First-principles data

Within HSE12s, Nb4W (space group P-1) is found to have a calculated E$_{g}$ of 0.00 eV.

ordered GeS$_{0.2}$Se$_{0.6}$Te$_{0.2}$ (space group R3m, #160) (+0.5% biaxial strain parallel to (0001)) was studied in r2SCAN, where its cell length a equals 3.966 Å, its c-axis length equals 52.94 Å, its crystallographic density D$_{x}$ equals 5.249 g cm⁻³, its mean nearest-neighbour (NN) spacing equals 2.649 Å, its shortest center-to-vertex distance in the Te coordination polyhedron equals 2.763 Å and its distance from tellurium to the furthest atom in its first coordination sphere equals 3.262 Å.

Bi$_{2}$Sr$_{2}$O$_{2}$Te$_{3}$ (space group C2/m, #12) was studied in r2SCAN, where its wavenumber of the lowest-lying optical phonon at the Brillouin zone centre (negative if imaginary) equals 44.74 cm-1, its average high-frequency dielectric constant equals 11.16 and its zero-frequency electronic refractive index (directional average) equals 3.341.

V4C2SSe (space group P-6m2) was studied in HSE06, where its calculated E$_{g}$ equals 0.00 eV.

In$_{3}$B$_{3}$As$_{4}$Sb$_{2}$ (space group P3m1, #156) was studied in HSE06 (remark: doubtful: it includes the strain energy of another functional's geometry), where its heat of formation equals 0.28 eV atom⁻¹.

GaLaSe$_{2}$ (space group Pmc2$_{1}$, #26) was studied in r2SCAN, where its volume equals 25.1 A^3/atom.

Within PBEsol, Cu$_{2}$Mg$_{3}$ (space group P$\bar{3}$m1, #164) is found to have a heat of formation of 0.00 eV atom⁻¹.

Zr4In3 (space group P6/mmm) was studied in MS0, where its volume equals 21.9 A^3/atom.

Within PET-OMat-S (machine-learned potential), ZnCd$_{5}$S$_{4}$Te$_{2}$ (space group P3m1, #156) is found to have an elastic constant C$_{44}$ of 14.72 GPa, a ν$_{VRH}$ of 0.348, a longitudinal wave speed c$_{L}$ in a polycrystal of 3.661 km s⁻¹, a speed of sound (shear waves, polycrystal) of 1.765 km s⁻¹ and an elastic Debye temperature θ$_{D}$ of 193.9 K.

Within PBEsol, CdLiSb (space group P6$_{3}$mc, #186) is found to have a bulk modulus K of 42 GPa.

Within PBEsol, ordered Cd$_{0.4}$Zn$_{0.6}$O (space group Cm, #8) (uniaxially strained by -1.2% along [100]) is found to have a wavenumber of the lowest-lying optical phonon at the Brillouin zone centre (negative if imaginary) of 52.51 cm-1.

PtNiMnSc (space group F$\bar{4}$3m, #216) (cell parameters taken from ScMnRhPt) was studied in r2SCAN, where its mean nearest-neighbour (NN) spacing equals 2.736 Å and its mean distance d$_{avg}$ of the 8 nearest atoms from the Ni site equals 2.736 Å.

La$_{3}$Sb$_{2}$S (space group P$\bar{3}$m1, #164) was studied in LDA, where its average DOS within approximately ±0.2 eV of the Fermi level equals 0.359 states/eV per atom.

AgPtPd$_{2}$ (space group P4/mmm, #123) was studied in SevenNet-0 (machine-learned potential), where its bulk modulus K equals 158 GPa.

Within r2SCAN, Ir$_{6}$WNb (space group P$\bar{6}$m2, #187) is found to have an average DOS within approximately ±0.2 eV of the Fermi level of 0.431 states/eV per atom.

Within r2SCAN, Ag$_{2}$BaGeSSe$_{3}$ (space group P1, #1) (uniaxially strained by -2% along [100]) is found to have a volume of 26.1 A^3/atom.